Computed values

Calculations on a surface Cu atom (bonded to H and O, and to Si of the adsorbate; 0.6 Å below the adsorbate-free surface's top heavy atom; one of 2 alike) beside reacted Si2H6 (split into SiH3 (on Cu and O) and SiH3 (on Cu)) on clean Cu2O(111) (coverage 0.81 × 10¹⁴ cm⁻²) with r2SCAN+rVV10 (remark: another termination may be more stable; the surface is metastable, as it has a lower form; includes a rearrangement of the slab; other products may be lower) yield a Cu–H bond length of 1.69 angstrom, a Cu–O bond length of 1.89 angstrom and a d(Cu–Si_ads) of 2.27 angstrom.